Calculated properties

amorphous Zr0.54Si0.46OxNy (N/(N+O) = 0.13) | r2SCAN+rVV10 (remark: a learned potential made the glass) | mass density (ρ) 4.129 g/cm³ | E-modulus 106.030 GPa | cation coordination number (mean) 5.108 | average bond length 1.955 Å | ΔE_f -3.029 eV atom⁻¹
amorphous Ga30Si11Te59 | r2SCAN+rVV10 (remark: a learned potential made the glass) | harmonic vibrational heat capacity per unit mass at 100 K 0.181 J g⁻¹ K⁻¹ | harmonic vibrational heat capacity per unit mass at 150 K 0.211 J g⁻¹ K⁻¹ | harmonic vibrational heat capacity per unit mass at 200 K 0.226 J g⁻¹ K⁻¹ | harmonic vibrational heat capacity per unit mass at 250 K 0.234 J g⁻¹ K⁻¹ | harmonic vibrational heat capacity per unit mass at 300 K 0.239 J g⁻¹ K⁻¹ | harmonic vibrational heat capacity per unit mass at 400 K 0.244 J g⁻¹ K⁻¹